Computed values

[r²SCAN-L] rock-salt plutonium arsenide (remark: doubtful: it includes the strain energy of another functional's geometry): ΔH_f = -1.37 eV atom⁻¹
[LDA (VWN)] Cd₂Hg₂MgTe₅ (Cm, monoclinic): theoretical highest occupied to lowest unoccupied eigenvalue gap = 0.141 eV